Calculated properties

When NaBa3Gd3Si6O20 (Ama2) is calculated with DFT (r2SCAN), the energy above the convex hull is 0.0 meV atom⁻¹, the energy of cohesion is 6.47 eV/atom and the density is 4.74 g/cm^3.
When nitrosyl fluoride (P212121, #19) is calculated with r²SCAN + spin-orbit coupling, the valence-band spin splitting is 0.00 meV and the spin splitting of the conduction band is 0.00 meV.